methylated amorphous SiO2 (a model of SiOCH), with 2.8 Si-CH3 and 1.4 OH per nm², carrying the product of O-H* + Mo(cht)(CO)3 → O-Mo(CO)3(cht·H)*, reaction Mo(CO)3(cht·H)* + H2 → MoH(CO)3(cht·H)* + H* (with that H on an atom that held the fragment), slab cell with a surface area of 1.45 nm² by HSE06-D3(BJ)//r2SCAN+rVV10 (remark: not checked against measurements; a higher saddle may lie on the way; one patch of a glass that a learned potential made; the precursor's own reaction is doubtful; the slab may have a lower form) -> activation barrier (from the adsorbed state) 0.99 eV, transition-state energy (relative to the separated reactants) 0.89 eV
Si(100)-(2×1), with one H on each dimer atom, carrying the product of MoOF4 → MoOF4* (with new covalent bonds, with further changes of bonds), reaction MoF4(μ-O)* + H2 → MoHF3(μ-O)* + HF, 1.18 nm² cell by r2SCAN+rVV10 (remark: not checked against measurements; a higher saddle may lie on the way; other bonds change too; the precursor's own reaction is doubtful; the saddle may be that of another motion) -> activation barrier (from the adsorbed state) 0.89 eV, transition-state energy (relative to the separated reactants) 0.77 eV, largest barrier from a minimum on the path itself 1.33 eV
bare TiN(100) surface, reaction C2H5S* → C2H5* + S* at a full inhibitor layer of diethyl disulfide (bound by Et2S2 → 2 C2H5S*; 2.8 per nm²), slab cell with a surface area of 1.78 nm² by RPBE//r2SCAN+rVV10 (remark: r2SCAN+rVV10 missed its lab check on layers' densities and losses; a lower path may exist) -> activation barrier 2.18 eV
Si0.5Ge0.5(100)-(2×1), with one H on each dimer atom, reaction Ge-H* + MoOCl4 → Ge-MoOCl3* + HCl, 1.22 nm² cell by r2SCAN+rVV10 (remark: this method missed its lab check on barriers; an electron probably moves on adsorption; one random arrangement of the alloy) -> activation barrier (from the adsorbed state) 0.95 eV
(0001)-oriented wurtzite ZnO with a hydroxyl-terminated surface carrying 5.6 bridged OH groups/nm², reaction O-H* + RuCp2 → O-Ru(C5H5)* + CpH (RuCp2 = bis(cyclopentadienyl)ruthenium), slab cell with a surface area of 1.08 nm² by HSE06-D3(BJ)//r2SCAN+rVV10 (remark: r2SCAN+rVV10 missed its lab check on barriers; the polar slab has an unscreened field) -> activation barrier (from the adsorbed state) 2.06 eV, transition-state energy (relative to the separated reactants) 1.23 eV
amorphous HfO2 with 6.7 OH per nm², reaction SiMe2(C2H4CF3)(NMe2) → SiMe2(C2H4CF3)* + NMe2* (SiMe2(C2H4CF3)(NMe2) = (dimethylamino)dimethyl(3,3,3-trifluoropropyl)silane), 1.19 nm² cell by HSE06-D3(BJ)//r2SCAN+rVV10 (remark: r2SCAN+rVV10 missed its lab check on barriers; one patch of a glass that a learned potential made; other bonds change too; the saddle covers only part of the step) -> activation barrier (from the adsorbed state) 0.96 eV, transition-state energy (relative to the separated reactants) -0.48 eV
distorted bare cubic TaN(100) surface, reaction Hf(NEtMe)4 → Hf(NEtMe)3* + NEtMe* (Hf(NEtMe)4 = tetrakis(ethylmethylamido)hafnium), slab cell with a surface area of 1.54 nm² by optB88-vdW//r2SCAN+rVV10 (remark: r2SCAN+rVV10 missed its lab check on barriers; a structure isn't fully relaxed; an approximate top, which may be no true saddle; its electronic state is in doubt; the ideal slab's distortion is peculiar to this cell) -> activation barrier (from the adsorbed state) 0.49 eV, transition-state energy (relative to the separated reactants) -2.94 eV
clean Ru(0001) surface, reaction C7H15F3NSi* → CH2* + C6H13F3NSi* at a full inhibitor layer of (dimethylamino)dimethyl(3,3,3-trifluoropropyl)silane (bound by SiMe2(C2H4CF3)(NMe2) → SiC7H15NF3* + ½ H2; 1.9 per nm²), slab cell with a surface area of 1.57 nm² by optB88-vdW//r2SCAN+rVV10 (remark: r2SCAN+rVV10 missed its lab check on layers' densities and losses) -> activation barrier 0.23 eV
amorphous-like RuO2 layer on Ru(0001) with 3.8 surface OH per nm² (modelling Ru's native oxide), reaction O-H* + Hf(NEtMe)4 → O-Hf(NEtMe)3* + HNEtMe (Hf(NEtMe)4 = tetrakis(ethylmethylamido)hafnium), slab cell with a surface area of 1.57 nm² by optB88-vdW//r2SCAN+rVV10 (remark: r2SCAN+rVV10 missed its lab check on barriers; a lower path may exist; a lower, reacted state exists; a structure isn't fully relaxed; includes a change of the surface's moments; includes a rearrangement of the surface; its electronic state is in doubt; one patch of a glass that a learned potential made) -> activation barrier (from the adsorbed state) -0.11 eV
clean Cu(111) surface, reaction C8H20NSi* + H2O → SiMe2(nBu)(NMe2) + OH* at a full inhibitor layer of butyl(dimethylamino)dimethylsilane (bound by SiMe2(nBu)(NMe2) → SiC8H20N* + ½ H2; 1.3 per nm²), slab cell with a surface area of 1.48 nm² by optB88-vdW//r2SCAN+rVV10 (remark: r2SCAN+rVV10 missed its lab check on layers' densities and losses) -> activation barrier (from the adsorbed state) 1.21 eV, transition-state energy (relative to the separated reactants) 0.79 eV, reaction energy (from the separated reactants to the adsorbed products) -0.79 eV, reaction energy (from the separated reactants to the separated products) 0.55 eV, desorption energy of the gaseous product 1.34 eV
AlN(0001), with NH2 on three in four of the top Al atoms and NH3 on the rest, carrying the product of RuCpEt(CO)2 → Ru(C5H5)Et(CO)* + CO, reaction Ru(C5H5)Et(CO)* + H2 → RuHEt(CO)* + CpH, slab cell with a surface area of 1.00 nm² by HSE06-D3(BJ)//r2SCAN+rVV10 (remark: not checked against measurements; the polar slab has an unscreened field; the precursor's own reaction is doubtful) -> activation barrier (from the adsorbed state) 0.85 eV, transition-state energy (relative to the separated reactants) 0.75 eV, reaction energy (from the separated reactants to the separated products) 1.10 eV
bare TiC(100), reaction Ru(dmbd)(CO)3 → C9H9O3Ru* + H* (by C-H scission; Ru(dmbd)(CO)3 = tricarbonyl(2,3-dimethylbutadiene)ruthenium), 1.21 nm² cell by optB88-vdW//r2SCAN+rVV10 (remark: r2SCAN+rVV10 missed its lab check on barriers) -> activation barrier (from the adsorbed state) 1.44 eV, transition-state energy (relative to the separated reactants) -0.38 eV